Calculations on SnGeSiO6 [P312] (-4.5% biaxial strain in the (0001) plane, other dimensions held) with rigid-ion Morse (force field) yield a lowest optical phonon frequency at Γ (imaginary shown as negative) of 239.1 cm^-1.